DFT results

A Ta atom (bonded to 5 N at 2.05 to 2.18 Å; 2.2 Å from the defect's centre; in the electrode's outer plane) at an O vacancy (2.0 Å into the amorphous Al2O3 from the electrode's outer plane) in a stack of amorphous Al2O3 between TaN(001) electrodes with 4.8 more O per nm² was studied in PBEsol ΔSCF on r2SCAN geometries (remark: atoms' shifts narrowly missed their lab check; one small model of the interface; the stack has a lower, rebuilt form; includes a wider rearrangement of the stack), where its difference of the Ta 4f binding energy from that of gaseous TaF5 (the solid's counted from the Fermi level, and the gas's from the vacuum level) equals -11.04 eV, its core-level Ta 4f binding-energy shift (relative to the mean line inside the electrode without the defect) equals 0.24 eV, its initial-state part of the Ta 4f shift (relative to the mean line inside the electrode without the defect) equals 0.20 eV and its final-state (screening) part of the Ta 4f shift (relative to the mean line inside the electrode without the defect) equals 0.04 eV.